Calculated properties

[GGA-PBEsol] Ni₇Co₂Fe₃ in P4̄m2, No. 115, -1.2% biaxial strain parallel to (001): density of states within about 0.4 eV of the Fermi level = 0.819 states/eV per atom, spin polarisation near the Fermi level = -51.15 %, largest spin moment on one atom = 2.747 μB, energy relative to the unstrained cell = 2.869 meV/atom, mean in-plane stress, positive in tension = -3.551 GPa
[GGA-PBEsol] Co₆HfGe₆ in P6/mmm, No. 191: density of states within about 0.4 eV of the Fermi level = 0.701 states/eV per atom